Computed values

According to LDA, Sc2AuTl in P4/mmm, #123 has a density of states within about 0.2 eV of the Fermi energy of 0.891 states/eV per atom and an average vF of 3.190 10⁵ m/s.
According to r2SCAN, Pt2Ge3Se5 in R-3m, #166 (3 GPa) (remark: doubtful) has a density of states within about 0.2 eV of the Fermi energy of 0.392 states/eV per atom.
According to LDA, MoRuCo4 in F-43m, #216 has a density of states within about 0.2 eV of the Fermi energy of 1.699 states/eV per atom, a spin polarization near EF of -37.15 % and a highest spin moment of any atom of 0.454 Bohr magnetons.
According to r2SCAN+rVV10, dimanganese boride in I4/mcm, #140 has a density of states within about 0.2 eV of the Fermi energy of 0.797 states/eV per atom.
According to r2SCAN, La3CdO in Pm-3m, #221 has a density of states within about 0.2 eV of the Fermi energy of 0.667 states/eV per atom.
According to PBEsol+D3(BJ), MgCuSTe in P4/mmm, #123 (1.5 GPa) has a density of states within about 0.2 eV of the Fermi energy of 0.383 states/eV per atom and an average vF of 5.812 10⁵ m/s.
At the LDA level, TiIn2AlO6 in R3, #146 shows a density of states within about 0.2 eV of the Fermi energy of 0.517 states/eV per atom, a spin polarization near EF of 88.75 % and a highest spin moment of any atom of 0.669 Bohr magnetons.
According to SG4, Ga2Al2N3P in R3m has a density of states within about 0.2 eV of the Fermi energy of 0.099 states/eV per atom.